{"compound": "aluminum substituted for silicon at site 1 (next to 1 Ge and 3 Si) in atomic plane 3 of wide sample 3 of an amorphous Ti0.50(Si,Ge)0.50 contact on Si0.5Ge0.5", "method": "r2SCAN (our DFT code, on VASP's structure)", "segregation energy from the bulk [eV]": -0.25, "shift of the electron barrier [eV]": 0.168}